Formula, Case, Functional, Remark, Binding energy Eb of the molybdenum 3d5/2 level with respect to the Fermi energy after calibration to one experimental line [eV], Mo 3d5/2 chemical shift referenced to the substrate's own Mo 3d5/2 line [eV]
Mo(110)-(2×1) with 0.5 ML of O in threefold hollow sites, "Mo atom (in Cl3MoO; bonded to O and 3 Cl, and to 2 O of the surface) of reacted MoOCl4 (split into Cl3MoO (on Mo and O) and Cl (on Mo)), adsorbed at an areal density of 0.89/nm²", RPBE ΔSCF on r2SCAN+rVV10 geometries, "its lab check passed, but had no case like this; other products may be lower; less sure for a transition metal in a compound", 229.34, 1.45